First-principles data

We ran DFT (r2SCAN) on an interstitial F atom neighboring a substitutional Ga atom (Fᵢ–Ga_Ge) in germanium-I (using measured cell parameters, net charge 0) and found that its Bader charge of Ge (one atom 2.5 Å from the defect's centre) is -0.09 e, its Bader charge of Ge (one atom 2.7 Å from the defect's centre) is 0.44 e, its Bader charge of Ge (mean over 2 atoms 2.8 Å from the defect's centre) is -0.12 e, its Bader charge of Ge (mean over 4 atoms 3.8 Å from the defect's centre) is 0.00 e, its Bader charge of Ge (one atom 4.0 Å from the defect's centre) is -0.02 e and its Bader charge of Ge (mean over 3 atoms 4.3 Å from the defect's centre) is 0.00 e.